Calculated properties

AsOF (Cc), electrons
functional: r2SCAN + SOC
(PF/τ)_max (300 K): 20 ×10¹⁰ W/(m K² s)
(PF/τ)_max (600 K): 47 ×10¹⁰ W/(m K² s)
(PF/τ)_max (900 K): 67 ×10¹⁰ W/(m K² s)